Calculated properties

Hg₃Ta₂(SO₄)F₁₀ in Fdd2 was studied in r2SCAN+rVV10, where its formation energy equals -2.50 eV/atom.
Within r²SCAN, Ca₃CuAg₂ in Pnma is found to have a states at the Fermi level per eV per atom of its element (Ca 3d) of 0.34, a states at the Fermi level per eV per atom of its element (Cu 3d) of 0.043 and a states at the Fermi level per eV per atom of its element (Ag 4d) of 0.019.
FrAuPo in Pmma was studied in r2SCAN+rVV10, where its mean Bader charge (Fr) equals 0.77 e, its mean Bader charge (Au) equals -0.40 e and its mean Bader charge (Po) equals -0.37 e.
MnGaRuO₆ in P4₂nm was studied in HSE06, where its sizes of the largest moments within atomic spheres (Mn) equals 2.59 μB, its sizes of the largest moments within atomic spheres (Ru) equals 1.61 μB and its sizes of the largest moments within atomic spheres (O) equals 0.15 μB.